DFT results

interstitial La in OSG (SiCOH) (a quarter of bridging linkages CH2), charge state q = 0, lowest-energy site per supercell, averaged over supercells / PBEsol on r2SCAN geometries (remark: not checked against measurements; the glass is a bond-switching model) / formation energy in the La-rich limit (bulk La reference) 1.51 eV / formation energy with μ_La set to the energy of an isolated La atom -3.24 eV
MoSi2 [I4/mmm], Cu on Si's site / r²SCAN (remark: not checked against measurements; may not be converged with the cell's size) / Cu impurity formation energy, referenced to bulk Cu and bulk Si 1.44 eV
WN [Pm-3m], Cu on W's site / r²SCAN (remark: not checked against measurements) / Cu impurity formation energy, referenced to bulk Cu and bulk W 3.07 eV
Ti5Si3 [P63/mcm], interstitial Na / PBEsol on r2SCAN geometries (remark: not checked against measurements) / Na defect formation energy (reference: elemental bulk Na) 3.65 eV
a-SiCN:H with 39 at.% H (modeled as Si36N22C28H54), one triplet O2 molecule, at the minimum-energy site of one simulation cell, centre 2.31 Å from the closest atom of the guest-free glass, closest contact O···H = 2.39 Å / rev-vdW-DF2 on r2SCAN+rVV10 geometries (remark: not checked against measurements; the glass is a bond-switching model; the search can miss sites where the gas takes an electron or reacts) / energy of solution from the gas phase (negative if energetically favourable) -0.15 eV
phosphosilicate glass (PSG) with P:Si = 1:8 (Si32P4O74 model), one NH3 molecule, at the minimum-energy site of one simulation cell, centre 2.41 Å from the closest atom of the guest-free glass, closest contact H···O = 1.80 Å / r2SCAN+rVV10 (remark: not checked against measurements; the glass is a bond-switching model) / energy of solution from the gas phase (negative if energetically favourable) -0.70 eV / ΔZPE of dissolution 0.17 eV
Ta2N [P-31m], interstitial H, most stable site, H taken from H2 gas / r2SCAN+rVV10 on rescaled r2SCAN geometries (remark: not checked against measurements) / solution energy E_sol excluding zero-point energy 0.24 eV / E_sol incl. r2SCAN ZPE 0.23 eV
Mg_i in amorphous Zr2Al2O7, q = +2, E_F = E_g/2 above the VBM, average of the lowest-energy sites of all cells / PBEsol on r2SCAN geometries (remark: not checked against measurements; a learned potential made the glass) / formation energy in the Mg-rich limit (bulk Mg reference) -2.69 eV / formation energy with μ_Mg set to the energy of an isolated Mg atom -4.41 eV
low-density amorphous SiO2, one He atom, at the minimum-energy site of one simulation cell, centre 3.17 Å from the closest atom of the guest-free glass, closest contact He···O = 3.17 Å / PBE0-D3(BJ) on r2SCAN+rVV10 geometries (remark: not checked against measurements; the glass is a bond-switching model) / energy of solution from the gas phase (negative if energetically favourable) -0.05 eV
Be_i in amorphous SiO2, charge state q = 0, lowest-energy site per supercell, averaged over supercells / r²SCAN (remark: not checked against measurements; a learned potential made the glass) / formation energy in the Be-rich limit (bulk Be reference) 0.25 eV / formation energy with μ_Be set to the energy of an isolated Be atom -3.54 eV
single Na interstitial in amorphous SiOₓ, x = 1.5, q = +1, E_F = E_g/2 above the VBM, average of the lowest-energy sites of all cells / DD-PBE0 on r2SCAN geometries (remark: not checked against measurements; the glass is a bond-switching model) / formation energy with μ_Na set to the energy of an isolated Na atom -2.05 eV
TiAlN<sub>2</sub> [I4<sub>1</sub>/amd, #141], Au at the N position, an ordered alloy / PBEsol on r2SCAN geometries (remark: not checked against measurements) / solution energy of Au relative to bulk Au and N2 9.59 eV
FSG (SiOF) with 7 at.% F (modeled as Si36F8O68), one Kr atom, at the minimum-energy site of one simulation cell, centre 2.99 Å from the closest atom of the guest-free glass, closest contact Kr···F = 3.12 Å / PBE0-D3(BJ) on r2SCAN+rVV10 geometries (remark: not checked against measurements; the glass is a bond-switching model) / energy of solution from the gas phase (negative if energetically favourable) -0.23 eV
an extra Al atom in amorphous HfO2, charge +3, Fermi level at mid-gap, mean over cells' lowest sites / r2SCAN+rVV10 on r2SCAN geometries (remark: not checked against measurements; a learned potential made the glass; the glass settled further in some cells) / formation energy in the Al-rich limit (bulk Al reference) -3.38 eV / formation energy with μ_Al set to the energy of an isolated Al atom -7.12 eV
nickel [No. 225], O at a vacancy trap site, FM, O with 4 Ni neighbors, vacancy formation energy included, O chemical potential from H2O/H2 / PBEsol on rescaled RPBE geometries (remark: not checked against measurements) / solution energy E_sol excluding zero-point energy 3.41 eV / energy of solution E_sol corrected for zero-point vibrations using RPBE frequencies 3.17 eV
Si4O5N2 with an amorphous structure, one Ne atom, at the minimum-energy site of one simulation cell, centre 2.74 Å from the closest atom of the guest-free glass, closest contact Ne···O = 2.77 Å / r2SCAN+rVV10 (remark: not checked against measurements; a learned potential made the glass) / energy of solution from the gas phase (negative if energetically favourable) -0.15 eV / ΔZPE of dissolution 0.01 eV